DFT results

Within r2SCAN meta-GGA, monoclinic LaCuTeS (space group P2₁/c) is found to have an enthalpy of formation of -1.5 eV/atom.
Within r2SCAN meta-GGA, orthorhombic Ba₂ZnSe₃ (space group Pnma) is found to have a theoretical density of 5.31 g cm⁻³, an E_hull (compound itself excluded from the hull) of -5 meV atom⁻¹ and an E_coh of 4.07 eV/atom.